DFT results

DFT (PBEsol) predicts that 1T-vanadium(IV) selenide (remark: the same as without the splitting, since it is a metal in PBEsol) has a highest phonon at Γ with LO-TO splitting of 362 cm⁻¹.
DFT (r2SCAN) gives zircon lutetium vanadate a highest phonon at Γ with LO-TO splitting of 975 cm⁻¹.